Simulation summary

Within r2SCAN, Mg5Y3 (#139) (lattice fixed to that of Mg5Sc3) is found to have a basal-plane ρe-ph at 300 K of 46.66 micro-ohm cm, a c-axis electron-phonon resistivity at 300 K of 36.19 micro-ohm cm, an electron-phonon interaction constant lambda of 0.313 and an electronic mean free path ℓ at 300 K of 5.222 nm.